Calculated properties

CsAuSe3 (C2/c) / r²SCAN / dimensionless Fröhlich hole–LO-phonon coupling strength 1.3 / Fröhlich α for electrons 1.0
cristobalite-like GeSe2 (I-42d) / r²SCAN / dimensionless Fröhlich hole–LO-phonon coupling strength 0.80 / Fröhlich α for electrons 0.94
tarbuttite (Zn<sub>2</sub>(PO<sub>4</sub>)(OH)) / r²SCAN / dimensionless Fröhlich hole–LO-phonon coupling strength 6.9 / Fröhlich α for electrons 2.3
YAl<sub>7</sub>N<sub>8</sub> (Cm) / r²SCAN / dimensionless Fröhlich hole–LO-phonon coupling strength 3.1 / Fröhlich α for electrons 0.69
CdTe (P6<sub>4</sub>22) / r²SCAN / dimensionless Fröhlich hole–LO-phonon coupling strength 0.83 / Fröhlich α for electrons 0.40
MgCd<sub>3</sub>Te<sub>4</sub> (I-42m) / r²SCAN / dimensionless Fröhlich hole–LO-phonon coupling strength 0.91 / Fröhlich α for electrons 0.40
clinopyroxene MgGeO<sub>3</sub> / r²SCAN / dimensionless Fröhlich hole–LO-phonon coupling strength 4.1 / Fröhlich α for electrons 1.6
MgSiO<sub>3</sub> post-perovskite (Cmcm) / r²SCAN / dimensionless Fröhlich hole–LO-phonon coupling strength 4.8 / Fröhlich α for electrons 1.8
ScAl<sub>3</sub>N<sub>4</sub> (Cm) / r²SCAN / dimensionless Fröhlich hole–LO-phonon coupling strength 2.6 / Fröhlich α for electrons 0.69
CaAl<sub>2</sub>O<sub>4</sub> (P2<sub>1</sub>/m) / r²SCAN / dimensionless Fröhlich hole–LO-phonon coupling strength 3.7 / Fröhlich α for electrons 3.6
calcite-type GaBO<sub>3</sub> / r²SCAN / dimensionless Fröhlich hole–LO-phonon coupling strength 3.8 / Fröhlich α for electrons 2.0
Pr<sub>2</sub>(C<sub>2</sub>O<sub>4</sub>)(HPO<sub>3</sub>)<sub>2</sub>·4H<sub>2</sub>O (P-1) / r²SCAN (remark: The zero-point shift is larger than 1.5 eV, far beyond any that we have tested, so it's doubtful; By 300 K the gap moves by over half of itself, which is too much for a theory of second order) / dimensionless Fröhlich hole–LO-phonon coupling strength 20 / Fröhlich α for electrons 16
HfZrO<sub>4</sub> (P2<sub>1</sub>) / r²SCAN / dimensionless Fröhlich hole–LO-phonon coupling strength 3.3 / Fröhlich α for electrons 3.5
β-ZnP<sub>2</sub> (P2<sub>1</sub>/c) / r²SCAN / dimensionless Fröhlich hole–LO-phonon coupling strength 0.21 / Fröhlich α for electrons 0.16
CaY<sub>2</sub>O<sub>4</sub> (Fd-3m) / r²SCAN / dimensionless Fröhlich hole–LO-phonon coupling strength 4.3 / Fröhlich α for electrons 2.5
CuGa3As2Te2 (P-4m2) / r²SCAN / dimensionless Fröhlich hole–LO-phonon coupling strength 0.13 / Fröhlich α for electrons 0.050